Calculated properties

Within HSE06, SrSbO₃ in R3̄ is found to have a computed band gap of 2.1 eV.
Within r²SCANh, Li₂TiMoO₆ in R3 (remark: without LO-TO splitting) is found to have a highest zone-center phonon frequency of 853 cm-1.
PrPd₂In in Fm3̄m was studied in r²SCAN+rVV10, from the optical spectrum, where its plasma energy of the free electrons equals 5.34 eV.
Within r²SCAN+rVV10, Cs₅SnBi₂P in P2₁/c is found to have a density of 5.17 g/cm³, an energy above competing phases of 19 meV/atom and a cohesive energy of 2.31 eV/atom.
Within r²SCAN+rVV10, AgScSeS in R3m is found to have a net magnetic moment of 0.0 μB/atom.
Within r²SCAN, BeScAlTiO₆ in P2₁/c is found to have a bulk modulus of 207 GPa.
Within PBEsol, Mg2Nb2Ag5In in P4mm is found to have a net magnetic moment of 0.0 μB/atom.
Cu₂ZnTiTe₄ in P4̄2m (temperature: 300) was studied in r²SCAN, where its lattice thermal conductivity along c at 300 K by the Boltzmann equation in r2SCAN equals 5.02 W/(m K).
MgIn2O4 in Imma was studied in HSE06, with r²SCAN's spin-orbit correction, where its computed band gap in the photodiode equals 2.97 eV.
Within r²SCAN with independent particles and G0W0's gap, where absorption reaches 1 per μm, Ta₂O₃Br₃ in Amm2 (gap: G0W0, wavelength: 589, thickness: 500) (remark: by direct transitions alone, 0.31 eV above the indirect gap) is found to have a photon energy at which absorption reaches 1 per μm of 2.85 eV.
Within r²SCAN, Y2CrO6 in P42/nnm is found to have a volume of 14 Å³/atom.
Within rev-vdW-DF2, GaSbTe in Pnma is found to have a formation energy of -0.2 eV/atom.
Within HSE06, Mg₃Ga₂SiO₈ in P4₃32 is found to have a computed band gap of 5.4 eV.
Within HSE06, 1T-PtS₂ is found to have a complexity factor of the electrons in HSE06 of 6.3, an electron mass in HSE06, in the lightest direction of 0.36 mₑ, an electron mass in HSE06, in the heaviest direction of 0.44 mₑ, a least vertical distance from the electrons' band to the next, near its edge, in HSE06 of 0.22 eV, an assured complexity factor of the electrons in HSE06 of 6.2 and an assured density-of-states mass of the electrons in HSE06 of 1.27 mₑ.
Ti₆AlC₄ in Cmcm was studied in r²SCAN, where its formation energy equals -0.8 eV/atom.
Within r²SCAN, Sc2TlC in P63/mmc is found to have a density of 6.82 g/cm³, an energy above competing phases of -2 meV/atom, a cohesive energy of 5.08 eV/atom and a states at Fermi level of 0.24 per eV per atom.